- Ir_5 cluster on the bare WC(0001) surface with W as the outermost layer, adsorbed without reacting with the surface: GGA-PBEsol (remark: the same calculation in r2SCAN+rVV10 missed its lab check; a larger cell may hold a lower, longer shape) energy of the heaped or upright form less the flat-lying form 2.74 eV
- 5-atom Ag cluster on bare distorted cubic TaN(100), adsorbed without reacting with the surface: GGA-PBEsol (remark: the same calculation in r2SCAN+rVV10 missed its lab check; a larger cell may hold a lower, longer shape; a soft, vacancy-free slab, unlike the real crystal) energy of the heaped or upright form less the flat-lying form 0.33 eV
- a 4-atom Rh cluster on bare monoclinic HfO2(-111), unreacted with the surface: rev-vdW-DF2 (remark: the same calculation in r2SCAN+rVV10 missed its lab check) energy of the heaped or upright form less the flat-lying form -0.63 eV
- Ta_2 cluster on the clean GaN(10-10) surface, adsorbed without reacting with the surface: GGA-PBEsol (remark: the same calculation in r2SCAN+rVV10 missed its lab check; rests on an intact structure that is metastable against reacting with the surface) energy of the heaped or upright form less the flat-lying form 3.16 eV
- a 5-atom Sb cluster on bare α-Al2O3(0001), unreacted with the surface: rev-vdW-DF2 (remark: the same calculation in r2SCAN+rVV10 missed its lab check; the flat form isn't level) energy of the heaped or upright form less the flat-lying form 0.14 eV
- a 2-atom Mo cluster on α-cristobalite SiO2(101) with 2.4 OSiMe3 and 2.4 OH per nm², unreacted with the surface: rev-vdW-DF2 (remark: the same calculation in r2SCAN+rVV10 missed its lab check; an atom lies within the surface; may include a change of the surface itself; rests on an intact structure that is metastable against reacting with the surface) energy of the heaped or upright form less the flat-lying form -0.17 eV
- Mo_5 on unpassivated Si(100) p(2×2) (buckled-dimer reconstruction), adsorbed without reacting with the surface: GGA-PBEsol (remark: the same calculation in r2SCAN+rVV10 missed its lab check; an atom lies within the surface; rests on an intact structure that is metastable against reacting with the surface; the flat form isn't level) energy of the heaped or upright form less the flat-lying form -0.37 eV
- Pt5/Pt(111), adsorbed without reacting with the surface: r²SCAN+rVV10 (remark: this method missed its lab check; the program warned about an electronic state) energy of the heaped or upright form less the flat-lying form 0.59 eV
- Al_6 cluster on monolayer MoS2, adsorbed without reacting with the surface: r²SCAN+rVV10 (remark: this method missed its lab check; a larger cell may hold a lower, longer shape) energy of the heaped or upright form less the flat-lying form -0.60 eV
- Rh_2 cluster on the clean TiC(100) surface, adsorbed without reacting with the surface: GGA-PBEsol (remark: the same calculation in r2SCAN+rVV10 missed its lab check) energy of the heaped or upright form less the flat-lying form 3.58 eV
- Ta_4 on one layer of hexagonal BN (h-BN), adsorbed without reacting with the surface: HSE06+D3(BJ)//r²SCAN+rVV10 (remark: the same calculation in r2SCAN+rVV10 missed its lab check) energy of the heaped or upright form less the flat-lying form 0.09 eV
- 6-atom In cluster on Ru(0001), with a full layer of H in fcc hollows, adsorbed without reacting with the surface: GGA-PBEsol (remark: the same calculation in r2SCAN+rVV10 missed its lab check; a larger cell may hold a lower, longer shape) energy of the heaped or upright form less the flat-lying form 0.26 eV
- 6-atom antimony cluster supported on bare β-Mo2N(001), adsorbed without reacting with the surface: RPBE (remark: the same calculation in r2SCAN+rVV10 missed its lab check) energy of the heaped or upright form less the flat-lying form 1.23 eV
- Cu_6 on unpassivated Ge(100) p(2×2) (buckled-dimer reconstruction), adsorbed without reacting with the surface: rev-vdW-DF2 (remark: the same calculation in r2SCAN+rVV10 missed its lab check; an atom lies within the surface) energy of the heaped or upright form less the flat-lying form -0.26 eV
- Au_2 cluster on the clean AlN(10-10) surface, adsorbed without reacting with the surface: GGA-PBEsol (remark: the same calculation in r2SCAN+rVV10 missed its lab check) energy of the heaped or upright form less the flat-lying form 0.96 eV
- Sn_4 cluster on monolayer WSe2, adsorbed without reacting with the surface: r²SCAN+rVV10 (remark: this method missed its lab check; the flat form isn't level) energy of the heaped or upright form less the flat-lying form 0.75 eV
- a 3-atom Au cluster on bare TiN(100), unreacted with the surface: GGA-PBEsol (remark: the same calculation in r2SCAN+rVV10 missed its lab check) energy of the heaped or upright form less the flat-lying form 0.48 eV
- 4-atom iridium cluster on the (111) surface of rhodium, adsorbed without reacting with the surface: GGA-PBEsol (remark: the same calculation in r2SCAN+rVV10 missed its lab check) energy of the heaped or upright form less the flat-lying form 0.76 eV
- Mo_6 cluster on monolayer MoTe2, adsorbed without reacting with the surface: rev-vdW-DF2 (remark: the same calculation in r2SCAN+rVV10 missed its lab check; rests on an intact structure that is metastable against reacting with the surface) energy of the heaped or upright form less the flat-lying form -1.93 eV
- a 2-atom Mo cluster on graphene, unreacted with the surface: r²SCAN+rVV10 (remark: this method missed its lab check) energy of the heaped or upright form less the flat-lying form -0.04 eV
- a 2-atom Au cluster on Cu(111), unreacted with the surface: r²SCAN+rVV10 (remark: this method missed its lab check) energy of the heaped or upright form less the flat-lying form 1.69 eV
- 2-atom molybdenum cluster supported on bare β-Si3N4(0001), adsorbed without reacting with the surface: rev-vdW-DF2 (remark: the same calculation in r2SCAN+rVV10 missed its lab check; an atom lies within the surface; the surface is metastable, as it has a lower form; the flat form isn't level) energy of the heaped or upright form less the flat-lying form -0.53 eV
- a 4-atom Co cluster on monolayer WS2, unreacted with the surface: HSE06+D3(BJ)//r²SCAN+rVV10 (remark: the same calculation in r2SCAN+rVV10 missed its lab check) energy of the heaped or upright form less the flat-lying form -0.87 eV
- a 4-atom Ag cluster on bare InP(110), unreacted with the surface: r²SCAN+rVV10 (remark: this method missed its lab check; an atom lies within the surface; the flat form isn't level) energy of the heaped or upright form less the flat-lying form -0.04 eV
- Cu_5 cluster on the clean MgO(100) surface, adsorbed without reacting with the surface: rev-vdW-DF2 (remark: the same calculation in r2SCAN+rVV10 missed its lab check; the flat form isn't level) energy of the heaped or upright form less the flat-lying form -0.44 eV
- W_5 cluster on clean Si-Co-Si-trilayer-terminated CoSi2(111), adsorbed without reacting with the surface: RPBE (remark: the same calculation in r2SCAN+rVV10 missed its lab check; rests on an intact structure that is metastable against reacting with the surface) energy of the heaped or upright form less the flat-lying form -0.61 eV
- Rh_3 on clean rutile TiO2(110), adsorbed without reacting with the surface: rev-vdW-DF2 (remark: the same calculation in r2SCAN+rVV10 missed its lab check; depends on the slab's thickness) energy of the heaped or upright form less the flat-lying form 0.46 eV
- 5-atom indium cluster on the (110) surface of molybdenum, adsorbed without reacting with the surface: RPBE (remark: the same calculation in r2SCAN+rVV10 missed its lab check; a larger cell may hold a lower, longer shape) energy of the heaped or upright form less the flat-lying form 0.69 eV
- iridium cluster (n = 6) on a bare alpha-phase MoO3(010) substrate, adsorbed without reacting with the surface: HSE06+D3(BJ)//r²SCAN+rVV10 (remark: the same calculation in r2SCAN+rVV10 missed its lab check; the program warned about an electronic state; the flat form isn't level) energy of the heaped or upright form less the flat-lying form 0.10 eV
- 6-atom bismuth cluster on the (110) surface of tantalum, adsorbed without reacting with the surface: RPBE (remark: the same calculation in r2SCAN+rVV10 missed its lab check; a larger cell may hold a lower, longer shape) energy of the heaped or upright form less the flat-lying form 4.34 eV
- a 6-atom Cu cluster on monolayer MoSe2, unreacted with the surface: rev-vdW-DF2 (remark: the same calculation in r2SCAN+rVV10 missed its lab check) energy of the heaped or upright form less the flat-lying form -0.15 eV
- 5-atom platinum cluster on the (0001) surface of cobalt, adsorbed without reacting with the surface: r²SCAN+rVV10 (remark: this method missed its lab check; a larger cell may hold a lower, longer shape) energy of the heaped or upright form less the flat-lying form 1.45 eV